[mBJ] Mg6Bi3As in R-3: calculated excess of the least direct gap over the band gap in mBJ = 0.00 eV
[mBJ] ZrPtPb in F4̄3m, #216: calculated excess of the least direct gap over the band gap in mBJ = 0.68 eV